Simulation summary

At the PBEsol level, Al2B4As3PSb2 [Cm] shows an E_f of 0.08 eV/atom.
According to r²SCAN, Al4Sb3P [Imma] has an E_f of -0.26 eV/atom.
At the r²SCAN level, Mo2MnV2Co [C2/m] (remark: doubtful: the reference from which the result counts may be unsound) shows an E_f of 0.06 eV/atom.
According to PET-OMat-S (machine-learned potential), Fe12AlGa3 [Imm2] has an E_f of -0.13 eV/atom.
At the HSE06 level, YbFe4Ge2 [P42/mnm] (remark: doubtful: it includes the strain energy of another functional's geometry) shows an E_f of 0.07 eV/atom.
According to r²SCAN, AuCu2 [I4/mmm] has an E_f of -0.02 eV/atom.
According to r2SCAN+rVV10, monoclinic BaIrO3 [C2/m] (remark: doubtful: it includes the strain energy of another functional's geometry) has an E_f of -1.87 eV/atom.
According to SevenNet-0 (machine-learned potential), Mg2Zn2SnSiO8 [C2/m] has an E_f of -2.07 eV/atom.
At the HSE06 level, Y4InSe2S [I4/mmm] shows an E_f of -1.68 eV/atom.
According to PBEsol, Hf3TiIn [Cmcm] has an E_f of -0.10 eV/atom.
At the PBEsol level, AuCu2Zn [I-4m2] shows an E_f of -0.13 eV/atom.
At the AM05 level, Sr2TiNbB8 [Immm] (remark: doubtful: it includes the strain energy of another functional's geometry) shows an E_f of -0.44 eV/atom.